Computed values

Crystal, Symmetry, System, Method, Remark, Result
Zr2AuAg, I4/mmm, "In_Au defect, 1 out of 8", r2SCAN, -, substitution energy 0.28 eV
NbNiCuAl, F-43m, -, MGGAC, -, calculated band gap Eg 0.00 eV
RhNiCu4, P4/mmm, -, LDA, doubtful: it includes the strain energy of another functional's geometry, formation enthalpy 0.07 eV atom⁻¹
In8P4As3Sb, Cm, "Sn_In defect (site 7 of 8), 1 out of 16", r2SCAN, -, substitution energy 1.18 eV
FePO4, P-1, -, r2SCAN, -, lattice parameter a 5.268 Å; b-axis lattice constant 5.319 Å; cell length c 6.337 Å
Mg2ScCu9, C2/m, -, rMS-RPBEl, -, electronic DOS in a window of about ±0.4 eV centered on the Fermi energy 0.464 states/eV per atom
V3W2Mo3, Immm, "(010) slab, 4.4-Å-thick slab", r2SCAN, -, electronic DOS in a window of about ±0.2 eV centered on the Fermi energy 1.145 states/eV per atom
Sm2CN2O2, P-3m1, -, MACE-MPA-0 (machine-learned potential), -, atomic volume 15.1 Å3/atom
ordered Hf0.5Ti0.5S2, P21, "(100) slab, 11.6-Å-thick slab", GW (G0W0 from r2SCAN), -, calculated band gap Eg 1.67 eV
LaMn2BSi2, P4/mmm, "Ga substituting for Si, 1 in 8", r2SCAN, doubtful, electronic DOS in a window of about ±0.4 eV centered on the Fermi energy 0.377 states/eV per atom; spin polarization P close to the Fermi level 1.15 %; net spin magnetic moment per cell 7.617 μB
dicobalt boride, I4/mcm, "Sb_Co defect, 1 out of 16", r2SCAN, doubtful: two programs disagree under PBEsol, net spin magnetic moment per cell 16.99 μB
Pb3Cd5S6Te2, Cm, "V_Pb^× defect (next to 1 S and 3 Te), supercell size: 32 atoms, reference: pure elements", r2SCAN+SOC, doubtful: it includes the strain energy of another functional's geometry, formation energy E_f 1.26 eV
Sr3Pt7Zn2, C2/m, "Ni substituting for Zn, 1 in 6", r2SCAN, -, "lattice parameter a 9.595 Å; b-axis lattice constant 5.540 Å; cell length c 9.138 Å; doped-site bond distance d_avg, averaged over the 6 nearest neighbours 2.564 Å; atomic volume change ΔΩ/Ω0 -0.571 %"
PdCrO4, Cmmm, -, r2SCAN+rVV10, -, magnetization M 0.33 Bohr magnetons per atom
lithium hexafluoroantimonate, R-3, -, HSE06, -, calculated band gap Eg 7.66 eV
CaLaO4, Cm, "(010) slab, 4.0-Å-thick slab", HLE17, -, E_vac − EF 6.11 eV
Rb2PtTe2, C2/m, "Li_Pt defect, 1 out of 7", optB88-vdW, -, calculated widest gap in the density of states around EF 0.949 eV; calculated electronic gap between occupied and empty levels 0.000 eV
Pb3S2Se, P21/m, "(010) slab, 12.0-Å-thick slab", WC, -, calculated band gap Eg 1.22 eV
Ag4Zn5, I4/mmm, "Ni substituting for Zn (next to 4 Ag and 8 Zn), 1 in 15", HSE06, -, electronic DOS in a window of about ±0.4 eV centered on the Fermi energy 0.232 states/eV per atom
MgLa2Al, P4/mmm, "(110) slab, 5.3-Å-thick slab", PBEsol, -, surface energy γ 0.92 J/m²
RbInBiH, R3m, "V_H^× defect, 32-atom host supercell", HSE06, -, calculated electronic gap between occupied and empty levels 0.139 eV; net spin magnetic moment per cell 1 μB; largest atomic spin magnetic moment 0.162 μB
Zr2S, P-3m1, "Se_S defect, 1 out of 9", PBEsol, -, electronic DOS in a window of about ±0.4 eV centered on the Fermi energy 0.563 states/eV per atom
ZrTa2Ir9, P4/mmm, -, r2SCAN, -, lattice parameter a 3.918 Å; cell length c 11.75 Å
Y2IrSi, C2, "Pt substituting for Ir, 1 in 7", PBEsol, -, substitution energy -0.68 eV